Task: estimate the WC result for Nd-site Y in lanthanum neodymium hydride LaNdH6 (space group R-3m) (1 out of 4) (remark: doubtful).
Answer: near-Fermi-level density of states (DOS, window half-width ≈ 0.4 eV) 0.864 states/eV per atom and spin polarization around the Fermi energy 97.30 %

Task: estimate the r2SCAN result for Ta substituting for W in MoW2N3 (space group R32) (25% Ta).
Answer: near-Fermi-level density of states (DOS, window half-width ≈ 0.4 eV) 0.491 states/eV per atom

Task: estimate the r2SCAN result for a neutral Nb monovacancy in hafnium tantalum niobium nitride Hf2TaNbN4 (space group P3m1) (periodic cell with 32 atoms).
Answer: near-Fermi-level density of states (DOS, window half-width ≈ 0.4 eV) 0.290 states/eV per atom

Q: What does AM05 give for a neutral Cu-on-Mo antisite (next to 8 Al and 2 Cu) in Mo2CuNiAl8 (space group P4/mmm) (24-atom cell)?
A: The near-Fermi-level density of states (DOS, window half-width ≈ 0.4 eV) is 0.351 states/eV per atom.

Q: What does PBE give for In-site Ga in tantalum indium selenide TaInSe2 (space group P-6m2) (25% Ga doping)?
A: The near-Fermi-level density of states (DOS, window half-width ≈ 0.4 eV) is 0.430 states/eV per atom.

Task: estimate the LDA result for O-site P (next to 1 Ir) in barium iridium oxide Ba2IrO4 (space group I4/mmm) (1 out of 20).
Answer: near-Fermi-level density of states (DOS, window half-width ≈ 0.4 eV) 0.490 states/eV per atom

Q: What does PBE give for Pd4SeS7 (space group R3)?
A: The near-Fermi-level density of states (DOS, window half-width ≈ 0.4 eV) is 0.567 states/eV per atom.

Task: estimate the PBEsol result for a neutral C monovacancy (next to 1 Ge and 3 Si) in Ge3Si3C2 (space group P3m1) (periodic cell with 32 atoms).
Answer: near-Fermi-level density of states (DOS, window half-width ≈ 0.4 eV) 0.190 states/eV per atom

Task: estimate the vdW-DF-cx result for Ga-site Al in Y-Ga compound YGa2 (space group P6/mmm) (1 out of 16).
Answer: near-Fermi-level density of states (DOS, window half-width ≈ 0.4 eV) 0.473 states/eV per atom

Task: estimate the LDA result for the Ta-Pt compound TaPt3 (space group Pmmn).
Answer: near-Fermi-level density of states (DOS, window half-width ≈ 0.4 eV) 0.548 states/eV per atom

Q: What does r2SCAN+D3(BJ)-ATM give for a neutral Cu-on-Se antisite (next to 1 Cu and 3 In) in copper indium selenide CuIn5Se8 (space group F-43m) (periodic cell with 28 atoms)?
A: The near-Fermi-level density of states (DOS, window half-width ≈ 0.4 eV) is 0.186 states/eV per atom.

Q: What does PBEsol give for the hafnium zirconium nitride HfZr3N4 (space group Pm-3m)?
A: The near-Fermi-level density of states (DOS, window half-width ≈ 0.4 eV) is 0.330 states/eV per atom.